* InGaZnO4 (amorphous), O atom (bonded to 1 In and 3 Zn; 2.57 Å from the defect) at an O vacancy holding two H (charge 0; as two H on metals; the missing O was bonded to 2 In, 1 Ga and 1 Zn; nearest metals Ga at 2.1 Å, In at 2.2 Å, Zn at 2.3 Å, In at 2.5 Å and Zn at 3.2 Å): HSE06 on r²SCAN geometries (remark: such values missed their lab check; a learned potential made the glass) nuclear quadrupole coupling constant C_Q of ¹⁷O -2.76 MHz